Computed values

## Zr₃PtCu₂Al₃ (space group P6̄2m, no. 189)
PBEsol results
mean atomic volume: 16.6 Å3/atom

## MnGaSi (space group I4/mmm, no. 139), (001) biaxial strain, ε = +1%
HISS results
mean atomic volume: 13.1 Å3/atom

## CaBi₂O₆ (space group P3̄1m, no. 162), (0001) biaxial strain, ε = +0.5%
r2SCAN results
mean atomic volume: 14.8 Å3/atom

## TiCuAl₃ (space group I4mm, no. 107)
r2SCAN results
mean atomic volume: 14.8 Å3/atom

## MgZnY₄Sc₂N₂ (space group I4/mmm, no. 139)
optB86b-vdW results
mean atomic volume: 20.5 Å3/atom

## AgHgSc₂Au₄Si₄ (space group Imm2, no. 44)
rMS-RPBEl results
mean atomic volume: 17.8 Å3/atom

## In₄N₂PSb (space group P3m1, no. 156), (0001) biaxial strain, ε = -3%
LDA results
mean atomic volume: 20.7 Å3/atom

## Sc₂GaAlN₄ (space group I4̄, no. 82), (001) biaxial strain, ε = +0.8%
MACE-MPA-0 (machine-learned potential) results
mean atomic volume: 12.9 Å3/atom